{"compound": "P6/mmm TaB2(10-11) on Fm-3m RbCl(100)", "method": "r2SCAN+rVV10 with HSE06 band edges", "remark": "this method failed a lab check: a barrier's change between two metals on one substrate", "Schottky barrier height for electrons [eV]": 2.40, "Schottky barrier height for holes [eV]": 3.90}
{"compound": "amorphous Ga0.6Mg0.4O1.11N0.12 on GaN", "method": "r2SCAN with hybrid band edges", "remark": "a learned potential made the glass; this method failed a lab check: barrier for electrons", "CBM of the insulator relative to the semiconductor [eV]": 0.54}
{"compound": "F-43m NiMnSb(111) on P6/mmm YCu5(0001)", "method": "r2SCAN+rVV10", "W_sep [J m-2]": 2.65, "shortest interfacial contact distance [Å]": 2.55, "Φ(film) − Φ(substrate) [eV]": -0.75}
{"compound": "cubic LaPt₂(110)/cubic CaF₂(110)", "method": "r2SCAN+rVV10", "shortest interfacial contact distance [Å]": 2.42, "interface dipole (ID) [eV]": 1.57}
{"compound": "amorphous In2Ti2O7 on 4H-SiC", "method": "r2SCAN with hybrid band edges", "remark": "a learned potential made the glass; this method failed a lab check: barrier for electrons", "CBM of the insulator relative to the semiconductor [eV]": -0.831}
{"compound": "RuO₂(110)–monolayer WSSe (S side down) interface", "method": "r2SCAN+rVV10 with HSE06 band edges", "remark": "this method failed a lab check: a barrier's change between two contacts, against spectra", "Schottky barrier height for electrons [eV]": 1.384, "Schottky barrier height for holes [eV]": 0.546}
{"compound": "tetragonal AlGaAs₂(100) [zincblende (110)]/orthorhombic Ca₃VN₃(001)", "method": "r2SCAN+rVV10", "W_sep [J m-2]": 1.41, "shortest interfacial contact distance [Å]": 1.86, "interface dipole (ID) [eV]": 1.77}
{"compound": "Cd₃Co/a-ZrO₂ gate stack", "method": "r2SCAN with HSE06 band edges", "remark": "a learned potential made the glass; doubtful", "Schottky barrier height for holes [eV]": 4.011}
{"compound": "TiTe deposited on 4H-SiC(000-1)", "method": "r2SCAN with HSE06 band edges", "remark": "this method failed its lab check", "Schottky barrier height for electrons [eV]": 0.78, "Schottky barrier height for holes [eV]": 2.35}
{"compound": "Fe(110)/delafossite-structured PtCoO₂(01−12)", "method": "r2SCAN+rVV10", "W_sep [J m-2]": 3.44, "work of adhesion (capped at twice the metal surface energy) [J m-2]": 3.44, "angle of contact [deg]": 78, "interfacial spacing d [Å]": 1.62}
{"compound": "Mo(110)/X1 oxyorthosilicate-structured La₂SiO₅(100)", "method": "r2SCAN+rVV10", "interfacial spacing d [Å]": 2.03}
{"compound": "cubic ZnSe(100)/tetragonal Pb₂ZrTiO₆(110) [perovskite (100)]", "method": "r2SCAN+rVV10", "W_sep [J m-2]": 1.10, "shortest interfacial contact distance [Å]": 1.93, "interface dipole (ID) [eV]": 0.78}
{"compound": "cubic Ti₃AlC(100)/cubic CsPbCl₃(100) Schottky contact", "method": "r2SCAN+rVV10 with HSE06 band edges", "remark": "this method failed a lab check: a barrier's change between two metals on one substrate", "Schottky barrier height for holes [eV]": 1.28}
{"compound": "Pnma PtSi(100) on Imma BaPbO3(110)", "method": "r2SCAN+rVV10 with HSE06 band edges", "remark": "this method failed a lab check: a barrier's change between two metals on one substrate", "Schottky barrier height for electrons [eV]": -0.43, "Schottky barrier height for holes [eV]": 0.95}
{"compound": "P63/mmc ZrNi3(10-10) on P63/mmc Zr(10-10)", "method": "r2SCAN+rVV10", "W_sep [J m-2]": 4.38, "shortest interfacial contact distance [Å]": 2.45, "Φ(film) − Φ(substrate) [eV]": 1.06}
{"compound": "trigonal CaMg₂N₂(0001)/trigonal CaMg₂Sb₂(0001)", "method": "r2SCAN+rVV10", "W_sep [J m-2]": 0.91, "shortest interfacial contact distance [Å]": 2.13, "interface dipole (ID) [eV]": -1.07}